First-principles data

derived from AMSET without the carriers' screening of phonons (r²SCAN's bands fitted to HSE06's, with spin-orbit coupling), and from the phonons' Boltzmann equation (r²SCAN+U) predicts that CsCuO (Cmcm) (temperature: 300) has a figure of merit zT at 600 K and optimal hole doping, with κ_l scaled from its 300 K value of 0.36.
derived from AMSET without the carriers' screening of phonons (r²SCAN's bands fitted to HSE06's, with spin-orbit coupling), and from the phonons' Boltzmann equation (r²SCAN) gives LiZrNiIn (F-43m) (temperature: 300) a figure of merit zT at 600 K and optimal hole doping, with κ_l scaled from its 300 K value of 0.65.
derived from AMSET without the carriers' screening of phonons (r²SCAN's bands fitted to HSE06's, with spin-orbit coupling), and from the phonons' Boltzmann equation (r²SCAN+rVV10) gives ordered HgAs₀.₇₅P₁.₂₅ (P1) a figure of merit zT at 600 K and optimal hole doping, with κ_l scaled from its 300 K value of 0.8.
derived from AMSET without the carriers' screening of phonons (r²SCAN's bands fitted to HSE06's, with spin-orbit coupling), and from the phonons' Boltzmann equation (r²SCAN+rVV10) predicts that BaAgP (P6₃/mmc) (temperature: 300) has a figure of merit zT at 600 K and optimal hole doping, with κ_l scaled from its 300 K value of 0.29.